Computed values

* CoFO (Pmn21, orthorhombic): r²SCANh calculated least direct gap 2.33 eV, density 5.03 g/cm³
* Cl2Li5N (R-3m, rhombohedral): DD-r²SCANH excess of the least direct gap over the band gap by DD-r2SCANH 0.11 eV
* Se3Y2 (Fddd, orthorhombic): r²SCAN density 4.73 g/cm³, energy above competing phases -94 meV/atom, cohesive energy 5.36 eV/atom; vs lab value: density 5.13 g/cm³
* NaCo3Se6 (P-31m): GGA-PBEsol volume 21.4 Å³/atom
* Ga2N4Zr3 (R-3m, rhombohedral): GGA-PBE volume 14.2 Å³/atom
* F8HgTl2 (Cm, monoclinic): GGA-PBEsol net moment 0.00 μB/atom
* Ba2NdMoO6 (P-1): r²SCAN+U (remark: 4f moments left out) largest atomic moment 0.52 μB, magnetisation 0.00 T, lead of parallel spins over the best other order -12 meV per magnetic atom
* CoF4K (P21/m, monoclinic): r²SCAN+U largest atomic moment 3.06 μB, magnetisation 0.00 T, lead of parallel spins over the best other order -131.3 meV per magnetic atom
* CoNiPt6 (Fm-3m, cubic): r²SCAN calculated band gap 0.00 eV
* Cl7CsNa2Pb2 (I4/mmm, tetragonal): HSE calculated least direct gap 3.05 eV
* YbSbO4 (Cmmm): the free ion's multiplets free f ion's effective moment at 300 K 4.5 μB
* Br4Cl2GeTl2 (Imm2, orthorhombic): rev-vdW-DF2 density 5.63 g/cm³, energy above competing phases 22 meV/atom